Zn2Pb3S5 (C2/m, no. 12), (0 1 0) slab, 4.1-Å-thick slab by vdW-DF2 → ionization energy 5.7 eV
SnGa2ZnSr (Imm2, no. 44), (1 0 0) slab, 4.5-Å-thick slab by HISS (remark: doubtful: it includes the strain energy of another functional's geometry) → surface energy 0.7 J/m2
BiSbSi3S9 (P63) by DFT-LDA (remark: doubtful: it includes the strain energy of another functional's geometry) → energy of mixing from Bi2Si3S9 and Sb2Si3S9 in the P63/m structure 1.319 meV/atom
ZrTaW14 (Cmmm), neutral W vacancy (site 6 of 6), 32-atom cell, from the pure elements by WC (remark: doubtful: it includes the strain energy of another functional's geometry) → formation energy 3.8 eV
VMgN2 (R-3m, no. 166), (10-10) slab, 5.8-Å-thick slab by HISS → largest spin moment on one atom 1.593 μB
BaTeSe2 (C2/c, no. 15), (0 0 1) slab, 3.6-Å-thick slab by HSE06 hybrid DFT → electron affinity 3.1 eV
Sn4AgPd (P4/mmm, no. 123), Pb(Sn), 1 out of 16 by r2SCAN+SOC (remark: doubtful) → density of states within about 0.4 eV of the Fermi level 0.451 states/eV per atom
HgCdGeTe4 (C2, no. 5) by r2SCAN meta-GGA → hole mass (harmonic mean over directions) 0.238 m_e, energy of mixing from Hg2GeTe4 and Cd2GeTe4 in the I-42m structure 1.239 meV/atom
SnAu5Y6 (Cmmm, no. 65), (0 1 0) slab, 7.6-Å-thick slab by HISS (remark: doubtful: it includes the strain energy of another functional's geometry) → surface energy 1.1 J/m2
Pt2Ti (Immm, no. 71), (0 1 0) slab, 7.5-Å-thick slab by DFT-LDA (remark: doubtful: it includes the strain energy of another functional's geometry) → surface energy 3.2 J/m2
Ti3C2As (P6_3/mmc, no. 194), Si(C), 1 out of 16 by v2-sregTM → density of states within about 0.4 eV of the Fermi level 0.426 states/eV per atom
Fe4BaSb12 (Im-3, no. 204), neutral Vac(Sb), 34-atom host supercell, chemical potentials taken from the elemental phases by r2SCAN meta-GGA (remark: doubtful) → formation energy 1.9 eV
ordered Sc0.5Al0.5N (P3m1, no. 156), Ge(Al) (site 1 of 2), 1 out of 8 by B3PW91 (remark: doubtful) → net spin moment of the cell 0.500 μB, largest spin moment on one atom 0.073 μB
ordered HgS0.25Se0.75 (Pmn2_1, no. 31), P(Se) (site 2 of 2), 1 out of 12 by r2SCAN meta-GGA → substitution energy 1.4 eV
In3La5 (I4/mcm, no. 140), (1 0 1) slab, 5.5-Å-thick slab by DFT (PBEsol) → surface energy 0.9 J/m2
ordered WSe0.25S1.75 (Cm, no. 8) by r2SCAN+D3(BJ) → mean distance from Se to its 3 nearest neighbours 2.523 Å, mean distance from S to its 3 nearest neighbours 2.406 Å
ordered GaP0.125As0.75Sb0.125 (Pm, no. 6), Sn(As) (site 6 of 6), 1 out of 12 by r2SCAN meta-GGA → lattice constant a 7.055 Å, lattice constant b 4.014 Å, lattice constant c 13.47 Å, mean distance from the doped site to its 4 nearest neighbours 2.572 Å, change in volume per atom 1.584 %
V2O5 (vanadium pentoxide) (P-1, no. 2), Re(V) (5-fold site), 1 out of 8 by rVV10 → lattice constant a 4.173 Å, lattice constant b 6.704 Å, lattice constant c 6.823 Å, mean distance from the doped site to its 5 nearest neighbours 1.883 Å, change in volume per atom 0.112 %
CsPdTe (C2/m), (010) surface, 9.1 Å film by DFT (PBEsol) → electron affinity 4.0 eV
BiBaK2H (P2/m, no. 10), La(Ba), 1 out of 6 by PET-OMat-S+D3(BJ) (machine-learned potential) → substitution energy 0.8 eV
ZnCd2S2Te (Cm, no. 8), (0 1 0) slab, 8.3-Å-thick slab by r2SCAN+SOC (remark: doubtful: it includes the strain energy of another functional's geometry) → surface energy 0.3 J/m2
GaMoO3 (C2/c, no. 15), (0 0 1) slab, 7.8-Å-thick slab by r2SCAN meta-GGA (remark: not the ground state; doubtful) → electron affinity 3.5 eV
Cs2Ag2HfSe4 (C222), neutral Hf vacancy, 36-atom cell by r2SCAN+D3(BJ)-ATM → computed widest gap near the Fermi level 1.585 eV, computed gap between filled and empty levels 0.138 eV
ordered Ba0.5Sr0.5Au2 (P6/mmm, no. 191), (11-20) slab, 7.1-Å-thick slab by r2SCAN meta-GGA → density of states within about 0.2 eV of the Fermi level 0.307 states/eV per atom
MgLa3Zn4 (R-3m), (10-10) surface, 4.4 Å film by PET-OMat-S (machine-learned potential) → surface energy 0.8 J/m2
In3Pt2 (P-3m1, no. 164), (0001) slab, 16.6-Å-thick slab by DFT-LDA (remark: doubtful: it includes the strain energy of another functional's geometry) → surface energy 1.2 J/m2
normal spinel magnesium aluminate, Sn(Mg), 1 out of 8 by HSE06 hybrid DFT → computed widest gap near the Fermi level 3.812 eV, computed gap between filled and empty levels 3.382 eV
Ti4FeNi, (110) film, about 8 Å thick, with Cu for the outermost Fe by HSE06 hybrid DFT → density of states within about 0.2 eV of the Fermi level 0.581 states/eV per atom
ZrCdTlF7 (Cmcm, no. 63), neutral Vac(Tl), 40-site supercell by HSE06 hybrid DFT → computed widest gap near the Fermi level 4.757 eV, computed gap between filled and empty levels 1.296 eV, net spin moment of the cell 1 μB, largest spin moment on one atom 0.455 μB
KNaSn2Cl6 (R3), neutral Cl vacancy (site 2 of 2), 40-atom cell, from the pure elements by r2SCAN meta-GGA (remark: doubtful: it includes the strain energy of another functional's geometry) → formation energy 3.2 eV
In3Pt2La3 (P-62m, no. 189) by r2SCAN meta-GGA → formation energy -1.0 eV/atom
CoIr (R-3m, no. 166), (10-11) slab, 9.1-Å-thick slab by DFT (PBEsol) → density of states within about 0.2 eV of the Fermi level 1.290 states/eV per atom, spin polarisation near the Fermi level -22.72 %, largest spin moment on one atom 1.725 μB